| crystal | space group | theory | remark | PtSTe–PtSeTe mixing energy (P-3m1 endmembers as reference) [meV/atom] |
|---|---|---|---|---|
| Pt6Se5STe6 | P31m | r2SCAN | doubtful: it includes the strain energy of another functional's geometry | 0.284 |